Calculated properties

* F6 N1 S2 Sb1 (C2/m), P = 1 GPa: rVV10 computed E_g 2.32 eV
* Sb2 Sn1 Zn1 (I-42d), (110) plane strained biaxially by +0.75%: hybrid DFT (HSE06) computed E_g 0.38 eV [measured: unstrained Sb2 Sn1 Zn1 (chalcopyrite, I-42d): band gap 0.4 eV (298 K)]